Computed values

NH2/H-terminated AlN(10-10) (one NH2 on each top-layer Al, one H on each top-layer N), surface N atom (bonded to 3 Al, and to Al of the adsorbate; 1.7 Å below the adsorbate-free surface's top heavy atom) beside the adsorbed product of the step N-H* + AlMe2Cl → N-AlMeCl* + CH4, 1.08 nm⁻² coverage; r2SCAN+rVV10 (remark: the product may have lower forms); shortest N–Al bond: 1.89 Å; distance from N to its farthest bonded Al neighbor: 1.91 Å; length of the N-Al bond to the adsorbed species: 1.91 Å